| Formula | Case | Theory | Remark | Effective long-range hopping barrier with the deepest site as energy zero, charge +1 [eV] |
|---|---|---|---|---|
| H interstitial in an amorphous Ga-Zn mixed oxide (Ga:Zn = 5:1 by moles of metal) | 174-atom cell, configuration 5 | r2SCAN | a learned potential made the glass; the activation energy is too high, to judge by measurements | 1.17 |